When a C atom (in C4H10AlO4; bonded to 3 H and C; one of 2 alike) of the adsorbed product of the step O-AlMe(OiPr)* + O3 → O-Al(OiPr)(OOOMe)* (earlier: AlMe2(OiPr) monomer binds at O-H and loses Me as CH4) on hydroxylated α-Al₂O₃(0001) surface with 15.3 bridging OH groups per nm² (coverage 0.73 × 10¹⁴ cm⁻²) is calculated with r2SCAN ΔSCF on r2SCAN+rVV10 geometries (remark: its lab check passed, but had no case like this; the product may have lower forms), the core-level C 1s binding energy (from the vacuum level of the adsorbate-free surface, calibrated to one measured line) is 288.99 eV.